Computed values

| crystal | space group | method | bulk modulus K [GPa] |
|---|---|---|---|
| La₂SnO | Pnma, orthorhombic | r2SCAN meta-GGA | 44 |
| CsSc₃ZrS₆ | P2₁/m, monoclinic | r2SCAN meta-GGA | 43 |
| LuZrBe₂Si₂ | P3̄m1, trigonal | r2SCAN meta-GGA | 122 |
| RbBiO₃ | C2/m, monoclinic | r2SCAN+rVV10 | 33 |